We ran v2-sregTM on a Cr1 Ir1 Si1 V1(110) slab (F-43m, #216) (4.1 Å film) (remark: doubtful) and found that its magnetization M is 0.4 Bohr magnetons per atom.
We ran LDA on a Mo2 Ta1 W1(010) slab (Immm, #71) (11.2 Å film) and found that its density of states N(E) averaged over approximately EF ± 0.2 eV is 0.748 states/eV per atom.
We ran PBEsol on a C2 Ge3 Si4 Sn1(100) slab (Imm2, #44) (5.2 Å film) and found that its electron work function is 4.6 eV.
We ran r²SCAN+D3(BJ) on C1 Hf2 N5 Zr4 (Pmmm, #47) and found that its density of states N(E) averaged over approximately EF ± 0.4 eV is 0.298 states/eV per atom.
We ran PBEsol on Ag2CdI4 (I-42m) and found that its hole effective mass (harmonic mean over directions) is 0.494 mₑ.
When a Fe substitutional on Rh (next to 5 Pt and 7 Rh) in Pt5 Rh7 (C2/m, #12) (1 in 21) is calculated with SevenNet-0 (machine-learned potential), the energy of substitution is 0.0 eV.
When Mg3ZnO4 (Imm2) is calculated with r2SCAN, the calculated VBM–CBM gap is 3.1 eV.
We ran MACE-MPA-0 (machine-learned potential) on Cu1 In2 Ni1 Pd1 (P3m1, #156) and found that its arithmetic mean of the Voigt and Reuss shear moduli is 34.77 GPa, its E_Hill is 93.06 GPa, its elastic modulus C11 is 147.3 GPa, its elastic modulus C12 is 89.26 GPa, its elastic modulus C13 is 50.51 GPa and its elastic modulus C33 is 188.3 GPa.
We ran r2SCAN on Al4 Ge1 Pt1 (P4/mmm, #123) and found that its ΔEf is -0.5 eV atom⁻¹.
We ran r2SCAN on a Nb4 Pt1 Ta5(101) slab (P4/mmm, #123) (9.6 Å film) and found that its E_surf is 2.7 J/m².
When Cu3 Si2 Sr1 (P6₃/mmc, #194) is calculated with HSE06 (remark: doubtful: it includes the strain energy of another functional's geometry), the ΔEf is -0.2 eV atom⁻¹.
When a Fe1 Ge1 Hf1(100) slab (I4/mmm, #139) (5.6 Å film) is calculated with mBEEF, the magnetization M is 0.4 Bohr magnetons per atom.
We ran PBEsol+DMFT on an As2 Hf1 Mn4(100) slab (P4₂/mnm, #136) (10.4 Å film) and found that its maximum dynamically screened moment of a d shell in the paramagnetic state is 3.552 μ_B and its max. d-shell μ_inst is 3.710 μ_B.
When a N substitutional on O in Cl4 O1 Re1 (I4, #79) (1 in 5) is calculated with HSE06, the calculated energy gap between occupied and unoccupied states is 1.018 eV, the total spin moment per cell is 4 μ_B and the max. atomic spin moment ms is 0.426 μ_B.
When a Cd substitutional on Ag in Ag1 La1 Y4 (P4/mmm, #123) (1 in 4) is calculated with LDA, the density of states N(E) averaged over approximately EF ± 0.4 eV is 1.455 states/eV per atom.
We ran PBEsol on a Si substitutional on Ga (site 4 of 9) in Ga9 Ir2 (Pc, #7) (1 in 36) and found that its density of states N(E) averaged over approximately EF ± 0.4 eV is 0.228 states/eV per atom.
We ran PBEsol on P substituting for C (next to 4 Ge) in SnGe5C2 (Cm) (1 in 8) (remark: doubtful: it relaxed to a cell whose proportions differ from the given one's by over 8%) and found that its energy of substitution is -1.6 eV.
We ran HSE06 on a neutral C monovacancy (next to 2 Ta and 4 Ti) in C4 Nb1 Ta1 Ti2 (Pmmm, #47) (32-atom cell) and found that its density of states N(E) averaged over approximately EF ± 0.4 eV is 0.251 states/eV per atom.
When neutral interstitial Ru in In5 La1 Ru1 (P4/mmm, #123) (28-atom cell, from the pure elements) is calculated with r²SCAN+SOC, the defect formation enthalpy ΔHf is 1.1 eV.
We ran optB88-vdW on a neutral vanadium monovacancy in Hf1 V4 Zr1 (F-43m, #216) (24-atom cell) and found that its density of states N(E) averaged over approximately EF ± 0.4 eV is 1.667 states/eV per atom.
We ran HSE03+SOC on Ag3 F2 Se1 (Immm, #71) and found that its density of states N(E) averaged over approximately EF ± 0.2 eV is 0.210 states/eV per atom.
We ran rev-vdW-DF2 on a neutral Si-on-Au antisite defect in Au1 Si1 Y1 (P-6m2, #187) (36-atom cell, from the pure elements) (remark: doubtful: it includes the strain energy of another functional's geometry) and found that its defect formation enthalpy ΔHf is 0.5 eV.
When the (11-20) surface of HgBiAs (P3m1) (8.2 Å film) is calculated with PBEsol, the ionization energy is 4.3 eV.
When an Au2 Ca1 Mg4(001) slab (P4₂/mnm, #136) (4.4 Å film) is calculated with r2SCAN, the E_surf is 0.9 J/m².